DFT results

When Hf3Rh4Ni (P4/mmm, #123) is calculated with r2SCAN, the volume per atom is 15.8 Å³/atom.